First-principles data

Crystal  Symmetry  Method  Remark  Result  expt.
Ni2MnAl  Fm-3m  PBE  -  calculated band gap 0.00 eV  -
Sr2TcO4  I4/mmm  r2SCAN  -  strain at the best match to Fe(001) that keeps its symmetry 3.3 %; smallest cell that fits Fe(001) within 2% 140 Å²; strain at the best simple match to Fe(001) that keeps its symmetry 3.3 %; strain at the best simple match to Fe(001) 3.3 %  -
NdMn2Si2  I4/mmm  r2SCAN  4f moments left out  net magnetic moment 0.00 μB per atom  saturation moment per atom 1.03 μB (ThCr2Si2 type, powder, 4.2 K, at 20 kOe, Faraday method)
BaFeO2F  P4/mmm  r2SCAN  -  density 6.15 g/cm³; energy above competing phases 127 meV/atom; cohesive energy 5.29 eV/atom  -
B2 LuIr  -  r2SCAN  -  formation energy -1.01 eV per atom  formation enthalpy -171 kJ/mol (298 K, high temperature calorimetry)
BaSr2GaO4F  I4/mcm  r2SCAN  -  volume 15.1 Å³ per atom  -
Ba2SrAlO4F  P4/nmm  r2SCAN  -  strain at the best match to Si(001) that keeps its symmetry 1.9 %; smallest cell that fits Si(001) within 2% 59 Å²; strain at the best simple match to Si(001) that keeps its symmetry 1.9 %; strain at the best simple match to Si(001) 1.9 %  -
Cr3MoO6  R-3  r2SCAN+U  -  volume 10.2 Å³ per atom  -
Mn2Co4BeSi  P4/mmm  r2SCAN  -  density 7.63 g/cm³; cohesive energy 4.51 eV/atom; states at Fermi level 0.41 per eV per atom  -
NdZnPO  R-3m  HSE06  4f levels left out  calculated least direct gap 1.94 eV  -
LaYMn2Si2  P4mm  r2SCAN  -  volume 20.8 Å³ per atom  -
KCo2S2  I4/mmm  r2SCAN  the magnetic order is undecided  largest atomic moment 2.20 μB; magnetisation 0.00 T; size of the spin polarisation at Fermi level 0.0 %; lead of parallel spins over the best other order -1 meV per magnetic atom  -
HfOsP  P-62m  r2SCAN  -  net magnetic moment 0.00 μB per atom  -
Mn5Ni8Cu3Ga4  I4mm  r2SCAN  -  formation energy -0.30 eV per atom  -
BaLa2ZnO5  I4/mcm  HSE06  -  calculated least direct gap 4.93 eV  -
calcium nitride bromide  R-3m  r2SCAN  -  volume 20.3 Å³ per atom  -